Simulation summary

compound; space group; system; theory; remark; result
Ca6ZnGa; I4/mmm; -; MACE-MPA-0 (machine-learned potential); without LO-TO splitting; highest Γ-point phonon frequency 169 cm^-1
CaIrInGa₂Al; Pmma; -; PBEsol; -; "average DOS within approximately ±0.4 eV of the Fermi level 0.274 states/eV per atom; G_Hill 44.24 GPa; polycrystalline Young's modulus (Hill) 112.4 GPa; Poisson's ratio from the Hill-averaged bulk and shear moduli 0.271; polycrystalline longitudinal sound velocity 4.342 km/s; shear sound speed (polycrystalline) 2.434 km/s"
Sc₃BiSbTe; C2; -; PBEsol; -; "average DOS within approximately ±0.4 eV of the Fermi level 0.455 states/eV per atom; mixing energy relative to Sc₃Sb₂Te and Sc₃Bi₂Te in the C2/c structure 0.119 meV per atom"
AgCuAl₆; Fm3̄m; neutral Cu-site vacancy (V_Cu), 32-atom cell, from the pure elements; r²SCAN; -; ΔE_f 0.73 eV
Zr3N2S; P63/mmc; Br substituting for S, 1 in 6; r²SCAN; -; average DOS within approximately ±0.4 eV of the Fermi level 0.289 states/eV per atom
ScZrPtPd(110) surface; F4̄3m; 7.0 Å film; r2SCAN+SOC; -; average DOS within approximately ±0.2 eV of the Fermi level 0.608 states/eV per atom
TiGeO4; I-4m2; (100) surface, 5.6 Å film; r²SCAN; -; "average distance from each atom to its closest neighbor 1.823 Å; z_max − z_min of the slab's atomic positions 4.486 Å; minimum interatomic distance 1.750 Å"
SrMgLaIn; P4mm; (110) surface, 11.1 Å film; r²SCAN; -; specific surface energy 0.65 J/m2